Simulation summary

[r2SCAN] NaAgAsCl₆ (#5): density ρ = 3.004 g/cm^3, average nearest-neighbour interatomic distance = 2.449 Å, cell parameter a = 6.912 Å, b lattice parameter = 11.14 Å, angle β between the conventional lattice vectors a and c = 95.49 degrees
[r2SCAN] Y2ZnPt3 (R-3m): atomic volume = 18.4 Å^3/atom